Computed values

vacancy-ordered double perovskite potassium hexabromopalladate(IV) by DFT-HSE06 => calculated least direct gap 1.22 eV